DFT results

HSE06 predicts that CaScAg2Pb2 in P-3m1 has a formation energy from the elements of -0.37 eV atom⁻¹.

HSE06 predicts that Ga3AlN3P in P3m1 (remark: doubtful: it includes the strain energy of another functional's geometry) has a formation energy from the elements of -0.54 eV atom⁻¹.